Simulation summary

formula; case; functional; remark; result
zincblende SiC; Re at the C position (Re_C), under the most favourable growth conditions for the dopant, Δμ_Re = -0.12 eV and Δμ_C = 0 eV relative to the elemental phases; r2SCAN with HSE06 band edges; "not converged with the cell's size; an unsure finite-size correction; not checked against measurements"; defect formation energy ΔH_D,q (q = +3, E_F = E_V) 5.16 eV
reaction Ru(dmbd)(CO)3* → Ru(CH3C(CH)C(CH2)CH3)(CO)3* + H* on Ru(0001) precovered with 7.5 NH per nm²; 1.59 nm² cell, dmbd: 2,3-dimethylbutadiene; harmonic transition-state theory on r2SCAN+rVV10//rev-vdW-DF2; "the same calculation in rev-vdW-DF2 missed its lab check on clean surfaces' barriers; may be too fast, as any rise to the separated fragments isn't counted"; "log10 of the forward rate constant in s⁻¹ at 200 °C 3.0; log10 of the forward rate constant in s⁻¹ at 300 °C 5.0; log10 of the forward rate constant in s⁻¹ at 400 °C 6.3; log10 of the reactive uptake coefficient at 300 °C, excluding site blocking by the layer 0.0"
EtCOOH adsorbed on hydroxylated monoclinic ZrO2(-111), with 4.5 bridging OH per nm²; molecular adsorbate, areal density 0.75 nm⁻²; r2SCAN+rVV10; "at best metastable, as a reacted form is lower in r2SCAN+rVV10; a bond of the surface opens"; "surface deformation energy 0.60 eV; adsorbate contribution to the deformation energy 0.60 eV; interaction energy of the strained adsorbate and surface in the distortion/interaction analysis -2.74 eV; non-local van der Waals contribution to the adsorption energy -0.30 eV"
fluorine-terminated m-HfO₂(1̄11) with a F surface density of 18.3 nm⁻²; reaction Hf* + 4 F* + 2 HBr(g) → Hf vacancy + HfF2Br2(g) + 2 HF(g) at a top Hf atom (originally bonded to already come out onto the surface, 6.3 Å from its site, and has 6 F), on a reconstructed surface, cell area 1.31 nm²; ωB97M-V//r2SCAN+rVV10; "r2SCAN+rVV10 missed its lab check on which materials etch; the surface has many rebuilt forms, and lower ones may exist; the surface is metastable, as it has a lower form"; net reaction energy per atom removed 3.31 eV